According to HSE06, rock-salt ytterbium arsenide has a DOS within ~0.2 eV of E<sub>F</sub> of 0.975 states/eV per atom and an average electron speed at the Fermi level of 4.968 10⁵ m/s.
According to HSE06, EuNi<sub>4</sub>Sb<sub>2</sub> in No. 166 has a DOS within ~0.2 eV of E<sub>F</sub> of 0.369 states/eV per atom, a spin polarization P close to the Fermi level of -22.27 % and a largest single-site spin moment (m<sub>max</sub>) of 6.993 Bohr magnetons.
At the GGA-PBEsol level, YScNb3C4 in Cm (-1.2% biaxial strain in the (001) plane) shows a DOS within ~0.2 eV of E<sub>F</sub> of 0.337 states/eV per atom, a strain-induced change in total energy of 5.566 meV atom⁻¹ and a direction-averaged in-plane stress σ<sub>ip</sub> (positive for tension) of -5.729 GPa.
At the GGA-PBEsol level, B1 hafnium nitride (+2.4% strain along the [111] axis, no transverse cell relaxation) shows a DOS within ~0.2 eV of E<sub>F</sub> of 0.309 states/eV per atom, an average electron speed at the Fermi level of 10.53 10⁵ m/s, a strain-induced change in total energy of 8.484 meV atom⁻¹ and an applied uniaxial stress (σ > 0 for tension) of 10.36 GPa.
At the GGA-PBEsol level, TiVN<sub>2</sub> in No. 166 (uniaxial [11-20] strain of -1.2%) shows a DOS within ~0.2 eV of E<sub>F</sub> of 0.524 states/eV per atom, an average electron speed at the Fermi level of 4.915 10⁵ m/s, a strain-induced change in total energy of 1.961 meV atom⁻¹ and an applied uniaxial stress (σ > 0 for tension) of -5.708 GPa.
At the GGA-PBEsol level, Fr3RbK2Bi2 in P3m1 shows a DOS within ~0.2 eV of E<sub>F</sub> of 0.694 states/eV per atom.
At the r2SCAN+rVV10 level, WRhNi<sub>2</sub> in No. 139 ((100) biaxial strain, ε = -1.5%) (remark: doubtful: the average over energy may be far from the value at the Fermi level itself, and can even change the other way) shows a DOS within ~0.2 eV of E<sub>F</sub> of 0.678 states/eV per atom.
At the HISS level, Nb3Zr2W3 in Immm (on the lattice of Nb3V2W3) shows a DOS within ~0.2 eV of E<sub>F</sub> of 0.676 states/eV per atom.